Simulation summary

## Ba16InO24Zr3 (P1, triclinic)
r²SCAN0 results
remark: the magnetic order is undecided
net magnetization: 0.0 μB/atom

## Ba3O9Re2 (R-3m, rhombohedral)
DFT (r2SCAN) results
remark: the magnetic order is undecided
net magnetization: 0.0 μB/atom

## lithium nitrate (R-3c, rhombohedral)
DFT (r2SCAN) results
net magnetization: 0.0 μB/atom

## Ba7Zr8O24 (Pm-3m)
DFT (r2SCAN) results
remark: the magnetic order is undecided
net magnetization: 0.1 μB/atom

## Cl3GePtS4Sb (P-1, triclinic)
r²SCAN+rVV10 results
net magnetization: 0.0 μB/atom

## GeTa10Mo6Se31 (R3m)
r²SCAN+rVV10 results
remark: the magnetic order is undecided
net magnetization: 0.0 μB/atom

## HgCdGa3As3Se2 (Cc)
DFT (r2SCAN) results
net magnetization: 0.0 μB/atom

## BaCdF6Pb (P3m1, trigonal)
r²SCAN+U results
net magnetization: 0.0 μB/atom